Ag₅Sc₅Gd₄Ge₈ in Immm, #71; PBE+U; maximum local spin moment 6.980 μ_B
RhNiLiO₄ in Imma, #74; r2SCAN meta-GGA; maximum local spin moment 1.000 μ_B
SnFe₂PbO₆ in R3, #146; DFT (PBEsol); maximum local spin moment 3.678 μ_B
Mn₂P₂O₇ in C2/m, #12, relaxed from C2/m; DFT (PBEsol); maximum local spin moment 4.484 μ_B
CrRbS₂O₆ in P6₃mc, #186; r2SCAN meta-GGA; maximum local spin moment 2.900 μ_B
kalininite (Cr₂ZnS₄), uniaxial strain ε = -1.5% along [001]; DFT (PBEsol); maximum local spin moment 2.716 μ_B
HfVS3Se, sheet, on the lattice of HfSnS3Se; HSE06 hybrid DFT; maximum local spin moment 1.220 μ_B
FeRbCs₂F₅ in P4/mbm, #127; r2SCAN meta-GGA; maximum local spin moment 3.700 μ_B
FeSbO₄ in Cmmm, #65, uniaxial strain ε = +1.2% along [010]; rSCAN; maximum local spin moment 4.136 μ_B
Mn₃LuY₂O₉ in P6₃cm, #185; r2SCAN meta-GGA; maximum local spin moment 3.690 μ_B
MnCdS₂ in R3m, #160; DFT-LDA (remark: not the ground state); maximum local spin moment 4.140 μ_B
SrLa2Ni2O7 in I4/mmm; r2SCAN meta-GGA; maximum local spin moment 1.080 μ_B